PBE0-D3(BJ)//ωB97X-D3(BJ) gives dissociative electron attachment to gas-phase SnCl₂I yielding SnCl₂⁻ + I (remark: not checked against measurements) a 0 K thermochemical threshold energy of -0.71 eV.